Calculated properties

| Formula | System | Method | Remark | Result |
|---|---|---|---|---|
| interstitial C near the interface of nitrided SiO2 on the polar faces of 4H-SiC | 0.6 Å into the amorphous SiO2 from interface 2, the C face, (000-1), of 4H-SiC against nitrided SiO2, bonded to 1 C + 1 O at charge +2, bonded to 1 C + 1 O + 1 Si at charge -2, Fermi level at the VBM of 4H-SiC, against graphite | HISS | one site in one model; includes a wider rearrangement of the stack; the defect moves or rebonds away from this site; not checked against measurements | ΔEf, charge state -1 5.80 eV; ΔEf, charge state -2 10.65 eV |
| CH3O on the TMM-covered Ru(10-15) surface (2.2 TMM nm⁻²) | 1.35 nm² cell, tmm: trimethylenemethane | rev-vdW-DF2 | this method missed its lab check on clean surfaces; the layer rearranges into a lower form than its reference; the search may have missed a lower arrangement of the layer | formation energy taking CH4(g), H2O(g) and H2(g) as reference states 0.15 eV; change in adsorbate binding energy from the clean surface (positive = weakened, negative = strengthened) 0.18 eV |
| CH2CH2OH adsorbed on PF3-precovered Ir(111) with 2.9 PF3 per nm² | periodic surface cell of 1.03 square nanometres | rev-vdW-DF2 | this method missed its lab check on clean surfaces | formation energy taking CH4(g), H2O(g) and H2(g) as reference states 1.15 eV; change in adsorbate binding energy from the clean surface (positive = weakened, negative = strengthened) 0.00 eV |
| Al(N(CH3)2)(dmap) adsorbed on Al-terminated NiAl(100) | dmap: 1-dimethylamino-2-propoxide | rev-vdW-DF2 | this method missed its lab check | ΔEf (vs. Al(s), CH4(g), H2O(g), NH3(g), H2(g)) 2.10 eV |